crystal, symmetry, system, method, remark, result
CuPt4 (110), I4/m, film thickness 4.3 Å, DFT (LDA), -, density of electronic states g(E) within roughly 0.2 eV on either side of the Fermi level 1.729 states/eV per atom
Mn2GeSe4 (101), I-42m, film thickness 15.2 Å, hybrid DFT (HSE06), not the ground state; doubtful: this k-mesh is coarse for a metal, electron affinity 4.5 eV
AlGa2ScO6 (001), C2/c, film thickness 5.2 Å, BEEF-vdW, doubtful: it includes the strain energy of another functional's geometry, γ_surf 1.0 J m-2
Al2Ga2AsSb3, Pmm2, "Ge_Ga center (next to 2 As and 2 Sb), substituted fraction x = 1/8", DFT (r2SCAN), -, lattice parameter a 4.323 Å; b 8.520 Å; lattice parameter c 6.012 Å; mean dopant–neighbour distance over the 4 closest atoms 2.649 Å; change in average atomic volume 0.682 %
Sn4Rh5Ir3, Pm, -, HSEsol+SOC, -, density of electronic states g(E) within roughly 0.4 eV on either side of the Fermi level 0.448 states/eV per atom
Pt5Mo (010), Cmmm, film thickness 5.9 Å, mBEEF, -, theoretical band gap 0.0 eV
Ag2GeSTe2, Cmc2_1, -, HSE12s, -, theoretical minimum direct band gap 1.034 eV
HfCo2B2, I4/mmm, "Rh substituting for Co, 25% Rh", rev-vdW-DF2, -, density of electronic states g(E) within roughly 0.4 eV on either side of the Fermi level 0.448 states/eV per atom
AlGa2Sb3, P6_3mc, "V_Sb[0] center (next to 3 Al and 1 Ga), 36-atom supercell", DFT (r2SCAN), doubtful, M_tot per cell 1 Bohr magnetons
GaIn4ScN6, Cm, "V_In[0] center (site 1 of 4), 36-atom supercell, referenced to the pure elements", DFT (PBEsol), -, E_f 6.5 eV
PbLi2GeCl6, R3, -, DFT (r2SCAN), doubtful, electron effective mass m* 1.28 m_e
La4RuZn2, C2/m, -, DFT (PBEsol), -, density of electronic states g(E) within roughly 0.2 eV on either side of the Fermi level 0.929 states/eV per atom; G_VRH 16.54 GPa; Young's modulus E in the Hill approximation 44.99 GPa; Voigt-Reuss-Hill Poisson ratio ν_VRH 0.360; vL (polycrystal) 3.163 km/s; shear sound speed (polycrystalline) 1.480 km/s